Computed values

* InGaZnO4 (amorphous, low density, 5.53 g/cm³), O atom (bonded to 2 In and 2 Zn at 1.96 to 2.25 Å), defect-free, quenched sample 6: r2SCAN meta-GGA (remark: such values missed their lab check; a learned potential made the glass; the sign means little, as η is near 1) nuclear quadrupole coupling constant C_Q of ¹⁷O 1.95 MHz, quadrupole asymmetry parameter η 0.93